Computed values

a single Ir adatom on Fe(100) | RPBE | distance to the closest Fe atom at the energetically most favorable site 2.46 Å | height above the topmost atom of the clean surface at the most stable adsorption site 1.46 Å | Bader charge at the most stable site -0.84 e | magnitude of the adatom's Hirshfeld magnetic moment (spin only) at the lowest-energy site 1.32 μ_B